Calculated properties

GGA-PBEsol run on Mg₅NiIn (P4/mmm, no. 123) finished: formation enthalpy = -0.1 eV per atom